DFT results

- wurtzite GaN (space group P63mc), Ca on Ga's site, net spin 1 μB at charge 0 and 0 μB at charge -1: DFT-HSE06 (remark: from an extrapolated curve; such values missed their lab check) Franck–Condon relaxation energy in charge state 0 after a vertical transition from charge state -1 0.48 eV, Huang–Rhys factor on the q = 0 potential energy surface, starting from the q = -1 structure 13